Calculated properties

crystal  case  method  remark  reverse activation energy relative to the separately adsorbed products [eV]
HCOOH* → HCO* + OH* on the Ru(101̄5) surface with 1.8 PhEt nm⁻² preadsorbed  1.69 nm² cell, PhEt: ethylbenzene  optB88-vdW//rev-vdW-DF2  the same calculation in rev-vdW-DF2 missed its lab check on clean surfaces' barriers  1.00